Computed values

Within r²SCAN+rVV10, O-substituted β-Si3N4(10-10) (initially bare, 2 N → 3 O per site, 6.0 sites/nm²) (surface area of 1.32 nm² per cell) (remark: from a provisional projection; the slab may be too thin) is found to have a mean ICOHP of the intact back bonds to N before the modification (lifted surface Si bonded to 3 O of the added atoms) of -9.50 eV and a mean ICOHP of the intact back bonds to N after the modification (lifted surface Si bonded to 3 O of the added atoms) of -8.01 eV.